Within r2SCAN+rVV10, a bilayer of WSSe (S-W-Se from the bottom) sliding from AbA BaB to AbA CbC stacking (sites lettered from the bottom, anions in capitals) (remark: not checked against measurements) is found to have a sliding barrier ΔE from the AbA CbC state of 4.02 meV per unit cell and an interlayer τ_max (sliding from AbA BaB) of 565 MPa.
Pt_Ni in NiSi₂(111) (Si-terminated, site depth 0.7 Å) was studied in r2SCAN+rVV10 on rescaled rev-vdW-DF2 geometries (remark: the same calculation in rev-vdW-DF2 missed its lab check on pure metals), where its Pt_Ni defect formation energy (μ_Pt from solid Pt, μ_Ni from ferromagnetic bulk Ni) equals -0.11 eV and its E_seg (vs. equivalent site 3.8 Å deep, negative when this site is preferred) equals -0.15 eV.
the gas-phase reaction CH3C(CH2)OH → CH2CCH2 + H2O was studied in rev-vdW-DF2//PBE0-D3(BJ) (remark: not checked against measurements), where its ΔrH(298 K) equals 116.8 kJ/mol.
A surface Al atom (bonded to 2 Al, and to O and Mo of the adsorbate; 2.2 Å above the adsorbate-free surface's top heavy atom) beside the adsorbed product of the step MoO2Cl* → MoO2* + Cl* (earlier: MoO2Cl2 dissociates at its bond to Cl) on bare Al(111) slab (coverage 0.91 per nm²) was studied in r2SCAN ΔSCF on r2SCAN+rVV10 geometries (remark: its lab check passed, but had no case like this; the product may have lower forms), where its aluminum 2p3/2 electron binding energy below the Fermi level after calibration against a single experimental peak equals 72.68 eV, its Al 2p3/2 relative binding energy (substrate line set to zero) equals 0.03 eV, its initial-state Al 2p3/2 chemical shift referenced to the substrate signal equals -0.14 eV and its final-state term of ΔEB(Al 2p3/2) relative to the substrate peak equals 0.17 eV.
Within r2SCAN, a threefold-coordinated Si with two O and one Si neighbours and an unpaired dangling bond, near the SiO₂/Si(111) interface (1.4 Å into the amorphous SiO2 from interface 1) (remark: one site in one model; the same calculation in HSE06 missed its lab check) is found to have a trap energy ET − EV for the +1/0 transition, referenced to the Si valence band of 0.32 eV.
Within r2SCAN, an O atom (bonded to 3 Ga; 2.74 Å from the defect) at an O vacancy holding one H (charge +1; as H on metal; the missing O was bonded to 3 Ga; nearest metals Ga at 1.7 Å, Ga at 1.8 Å, Ga at 2.4 Å, Ga at 3.0 Å and Ga at 3.1 Å) in Ga₂O₃ in the amorphous phase (remark: not checked against measurements; a learned potential made the glass; includes a lasting rearrangement of the glass; without the cell's charged background, about 0.2 eV higher per unit of positive charge; with the core hole its sign may differ) is found to have a ΔEB(O 1s, initial state) with respect to the pristine-film O average of 0.23 eV and an initial-state chemical shift of the O 1s XPS binding energy from the same atom's defect-free value of 0.12 eV.
gaseous AlMe2(NC4H8) (NC4H8: pyrrolidino) was studied in PBE0-D3(BJ), where its dipole moment of the molecule, μ equals 0.34 D, its HOMO eigenvalue equals -6.16 eV, its theoretical ΔE_HOMO-LUMO equals 5.77 eV, its ZPE correction to the electronic energy equals 500.0 kJ/mol, its S°_298 equals 437 J/(mol K) and its harmonic wavenumber of the most intense infrared absorption equals 2964 cm-1.
the reaction N2H4* + F* → NH2NH* + HF* on Ru(0001) was studied in optB88-vdW//rev-vdW-DF2 (remark: not checked against measurements), where its reaction energy for separately adsorbed reactants and products equals 0.10 eV.
Within r2SCAN ΔSCF on r2SCAN+rVV10 geometries, an O atom (bonded to H and C; donating an H bond to O) of intact adsorbed acetylacetone (enol) on bare β-Si3N4(0001) (coverage 0.67 per nm²) (remark: its lab check passed, but had no case like this; the surface is metastable, as it has a lower form; at best metastable, as a reacted form is lower; less sure, as electrons probably drifted into a level that the hole pulls down) is found to have an EB(O 1s) (adsorbate-free surface E_vac = 0, calibrated to one experimental line) of 539.77 eV.
An O atom (of a hydroxyl; neighbours Zn at 2.03 Å (which has 4 O), Zn at 2.12 Å (4 O), Zn at 2.13 Å (4 O); H at 0.972 Å; 0.97 Å from the defect) at interstitial H (charge +1; as a hydroxyl; nearest metals Zn at 2.5 Å, Zn at 2.5 Å, Zn at 2.5 Å, Zn at 2.9 Å and Ga at 2.9 Å) in amorphous Ga-Zn mixed oxide with a molar Ga-to-Zn ratio of 1:2 was studied in LAK on r2SCAN geometries (remark: such values missed their lab check; a learned potential made the glass), where its ¹⁷O quadrupole coupling C_Q (eQV_zz/h) equals -6.46 MHz and its EFG tensor asymmetry equals 0.38.
the reaction Mo((CH3)3CN)2(HN(CH3)2)(N(CH3)2)(NH)* → Mo((CH3)3CN)2(N(CH3)2)(NH)* + HN(CH3)2* on Mo/N-terminated β-Mo2N(001) was studied in harmonic transition-state theory on r2SCAN+rVV10//rev-vdW-DF2 (remark: the same calculation in rev-vdW-DF2 missed its lab check on barriers; the program warned about an electronic state), where its common logarithm of the rate constant of the back reaction in s⁻¹ per site, at 300 °C and unit coverages equals -3.8.
an m-ZrO₂ (101) slab in vacuum (P21/c, 7 cation layers) (bare) was studied in LDA on r2SCAN+rVV10 geometries (remark: not checked against measurements), where its specific surface energy (mean of both faces) equals 1.86 J m-2, its E − E(bulk monoclinic P21/c) equals 688.6 meV per cation and its unsigned vacuum potential jump ΔV_vac between opposite faces equals 0.00 eV.
the unimolecular decomposition SiH₂ClI⁻ → H + SiHClI⁻ in vacuum was studied in ωB97M-V//ωB97X-D3(BJ) (remark: not checked against measurements), where its dissociation energy at 0 K equals 1.87 eV.
Within HSE06, C_{F} in trigonal YOF (remark: the host's gap may be too narrow) is found to have a (3+/+) transition level above the valence band of 3.41 eV, a (3+/+) transition level below the conduction band of 3.22 eV, a (+/-) transition level above the valence band of 3.97 eV, a (+/-) transition level below the conduction band of 2.66 eV, a (-/2-) double acceptor level above the valence band of 4.45 eV and a (-/2-) double acceptor level below the conduction band of 2.17 eV.
Within HSE06, a Si DB backed by three C atoms near the 4H-SiC(0001)/Al₂O₃ interface (0.9 Å into the 4H-SiC from interface 1, the Si face, (0001), of 4H-SiC against Al2O3, total charge +1, reaction: Si-H + H on an anion → bare Si + H2) (remark: one path at one site in one model; the end was held apart, and is no minimum; the H2 is bound to the site; this method missed its lab check) is found to have an energy of the final state relative to the neutral dangling bond alone, H2 in the gas and a hole at the valence edge of 4H-SiC of -1.48 eV.
InGaZnO₄:Zr (R3m, 11.1% substitution on the Zn site, [Zr] = 1.4×10²¹ cm⁻³) (crystal with Ga and Zn in separate layers, periodic array of neutral dopants, at the undoped r2SCAN lattice, no spin-orbit coupling) was studied in TASK on r2SCAN geometries (remark: not checked against measurements), where its EF − E_CBM equals 1.756 eV.
Al_{Hf} in ordered Hf₀.₅Zr₀.₅O₂ [Pc] (polar orthorhombic phase, Hf and Zr in alternate (001) planes, charge 0, spin 1/2, about C1 symmetry, nucleus: Zr with 7 O at 2.01 to 2.40 Å, 2.4 Å from the atom with the most spin) was studied in HSE06 (remark: a lower, rearranged state exists), where its e²qQ/h (⁹¹Zr) equals -51.1 MHz, its asymmetry parameter of the electric-field-gradient (EFG) tensor equals 0.37, its N↑ − N↓ in the atom's Voronoi cell equals -0.007 electrons, its local s-channel spin population (PAW-sphere projection) equals -0.001 electrons and its d-orbital spin population in the atom's PAW sphere equals -0.005 electrons.
Within r2SCAN+rVV10, the reaction Si (adatom) + Ga (top layer) → Si (top layer) + Ga (adatom) (incorporation of an adatom) on bare GaN(11-20) surface (1.14 nm² cell) is found to have a Bader charge of the Si atom (as an adatom) of 0.71 e and a Bader charge of the Si atom (in the top layer) of 3.00 e.
Within r2SCAN with HSE06 band edges, I_{As} in zinc blende GaAs (in the growth that favours it most, with chemical potentials relative to the elements of -1.06 eV for I and -0.9 eV for As) (remark: not converged with the cell's size; not checked against measurements) is found to have an energy of formation for net charge +2 with the electron chemical potential at the VBM of 0.62 eV and a defect formation energy at mid-gap of 1.97 eV.
Within LAK, D023-Ga₃Zr (r2SCAN structure) is found to have an average carrier speed at the Fermi level of 9.36 ×10⁵ m/s.
an isolated pair of neutral H and Cl atoms (lowest electronic state found, head-on collision, by centre-of-mass energy) was studied in scalar-relativistic MP2 (remark: not checked against measurements), where its minimum approach distance at an energy of 1 eV equals 0.883 Å, its minimum approach distance at an energy of 3 eV equals 0.841 Å, its minimum approach distance at an energy of 10 eV equals 0.745 Å, its minimum approach distance at an energy of 30 eV equals 0.605 Å, its minimum approach distance at an energy of 100 eV equals 0.4147 Å and its minimum approach distance at an energy of 300 eV equals 0.2432 Å.
the gas-phase dissociation InBr3(SMe2)⁺ (in loosely held pieces) → InBr3 + Me2S⁺ was studied in ωB97M-V//ωB97X-D3(BJ) (remark: not checked against measurements; DFT may falsely share the charge between the ion's pieces), where its dissociation energy at 0 K equals 0.58 eV.
Within r2SCAN+rVV10, a full inhibitor layer of (dimethylamino)dimethyl(octyl)silane (bound by SiMe2(nOct)(NMe2) → SiC12H28N* + ½ H2) on bare Mo(110) (1.54 nm² cell, 2.6 molecules per nm²) (remark: this method missed its lab check on layers' densities and losses) is found to have a reaction energy per molecule, averaged over the layer of -1.48 eV and a reaction energy for refilling the vacancy left by the most weakly bound molecule of -0.92 eV.
An In atom (bonded to 5 O at 2.03 to 2.17 Å) in underdense amorphous InGaZnO₄ of density 5.53 g/cm³ (defect-free, quenched sample 4) was studied in r2SCAN with semicore states (remark: such values missed their lab check, which had only other elements; a learned potential made the glass; the sign means little, as η is near 1), where its ¹¹⁵In quadrupolar coupling constant C_Q equals 225 MHz.